rhombohedral VO (space group R-3m), (11-20) surface plane, 6.6 Å thick film by GGA-PBEsol (remark: doubtful) → surface energy 1.6 J m-2
monoclinic Ru3CoAgAl5 (space group Cm), Ni_Ru defect (next to 1 Ag, 7 Al, 2 Co and 4 Ru), 1 in every 9 substituted by PET-OMat-S (machine-learned potential) → substitution energy 0.4 eV
orthorhombic In2STe2 (space group Fdd2), V_Te⁰ defect, relative to the pure elements, supercell of 30 atoms by GGA-PBEsol → formation energy E_f 1.0 eV
Ti2AlC MAX phase, Cr_Al defect, 1 in every 8 substituted by GGA-PBEsol → a-axis lattice constant 3.027 Å, c lattice constant 13.68 Å, mean distance between the dopant and its 12 nearest neighbours 2.946 Å, relative variation of the volume per atom -0.384 %
pyrite PdN2 (space group Pa-3) by BLYP (remark: doubtful: it includes the strain energy of another functional's geometry) → E_form 0.7 eV per atom
tetragonal Zr2FeRuCo8 (space group P-4m2) by GGA-PBEsol → magnetic moment per atom 1.2 μB/atom
monoclinic Ga3AlSeTe5 (space group Cm), Sb_Se defect, 1 in every 5 substituted by LDA → calculated electronic gap between occupied and empty levels 0.075 eV
rhombohedral CdZn6Se3Te4 (space group R3m), Te_Se⁰ defect (site 1 of 3), relative to the pure elements, supercell of 42 atoms by HSE06 → formation energy E_f 0.4 eV
tetragonal Zr3GeO8 (space group I-42m) by DD-r²SCANH → calculated widest DOS gap near the Fermi level E_F 6.527 eV, calculated electronic gap between occupied and empty levels 6.527 eV
hexagonal Sc4SnBiN2 (space group P-6m2), (11-20) surface plane, 6.6 Å thick film by GGA-PBEsol → average DOS within approximately ±0.2 eV of the Fermi level 0.709 states/eV per atom
Cu2ZrS3, 2D sheet by HISS → IP 6.3 eV
MnGaSn, film with its surfaces parallel to the (001) planes, ~12 Å thick, outermost Sn replaced by In by GGA-PBEsol → average distance from each atom to its closest neighbor 2.634 Å, thickness excluding van der Waals radii 10.11 Å, nearest-neighbour separation between a substitutional atom and the host film 2.837 Å
Li2Sn2Se3 (space group P-1), Ga substituting for Sn, 1 in 10 by GGA-PBEsol → calculated electronic gap between occupied and empty levels 0.000 eV
tetragonal Cs2AgPbBrCl5 (space group I4) by rev-vdW-DF2 → calculated band gap E_g 0.0 eV
tetragonal YbNi2Ge2 (space group I4/mmm), (100) surface plane, 4.0 Å thick film by HSE06 (remark: doubtful) → average DOS within approximately ±0.2 eV of the Fermi level 0.527 states/eV per atom
SrPtCuAs2 (space group P4/nmm), neutral As interstitial, 30-atom cell, from the pure elements by r²SCAN → formation energy E_f 1.9 eV
InGa4As2Sb3 (space group Cm), neutral Ga-on-As antisite, 30-atom cell by GGA-PBEsol → calculated electronic gap between occupied and empty levels 0.000 eV
tetragonal Mn2Au10AlIn (space group I4/mmm) by LDA (remark: doubtful: it includes the strain energy of another functional's geometry) → E_mix (ref. MnAu5In and MnAu5Al, both P4/mmm) 27.02 meV per atom
orthorhombic Y2BiSbO8 (space group Cmmm), (010) surface plane, 10.8 Å thick film by LDA (remark: doubtful: the gap is so narrow that the bands may be crossed or inverted) → calculated band gap E_g 0.1 eV
alpha-As2Te3, S_As defect (3-fold site), 1 in every 12 substituted by MACE-MPA-0+D3(BJ) (machine-learned potential) → substitution energy 0.4 eV
TiVO4 (space group C2/m), (001) surface, 18.5 Å film by HSE06 → IP 7.5 eV
wurtzite-derived CdGeN2, (010) surface plane, 6.9 Å thick film by GGA-PBEsol → calculated band gap E_g 1.1 eV
rhombohedral Sc4PtCu2Al (space group R-3m), Ni_Cu defect, 1 in every 8 substituted by optB86b-vdW → average DOS within approximately ±0.4 eV of the Fermi level 0.689 states/eV per atom
tetragonal Ta5WMo4 (space group P4/mmm), (110) surface plane, 9.0 Å thick film by GGA-PBEsol → calculated band gap E_g 0.0 eV
V2GaC MAX phase, Ge_Ga defect, 1 in every 8 substituted by LDA → average DOS within approximately ±0.4 eV of the Fermi level 0.598 states/eV per atom
orthorhombic MnAu14Ge (space group Amm2), Mn_i⁰ defect, 32 atoms/cell by r²SCAN → maximum host-atom displacement Δr_max 2.147 Å
orthorhombic Ti2ZnN (space group Cmcm), (001) surface plane, 4.1 Å thick film by GGA-PBEsol → surface energy 1.8 J m-2
tetragonal ZnGa2O4 (space group I41/amd), Cr_Zn defect, 1 in every 4 substituted by r²SCAN (remark: doubtful: the cell's symmetry or starting geometry may have kept it from a lower structure) → a-axis lattice constant 5.901 Å, c lattice constant 8.441 Å
In4AlPAs4 (space group I-4m2), (100) surface, 4.2 Å film by HSE06 → surface energy 0.5 J m-2
W2AlInO8 (space group P-3m1) by GGA-PBEsol → calculated band gap E_g 2.6 eV
CoIrIn4 (space group I422) by GGA-PBEsol → volume per atom 19 A^3/atom
rhombohedral YSc4CuS8 (space group R3m), Br_S defect (next to 1 Cu and 3 Sc), 1 in every 16 substituted by GGA-PBEsol → substitution energy 0.2 eV